We ran DFT-r2SCAN on GaCuSrSi2 [I-4m2, tetragonal] and found that its real permittivity ε′ at 633 nm is 9.7 and its optical dielectric constant (imaginary part, 633 nm) is 18.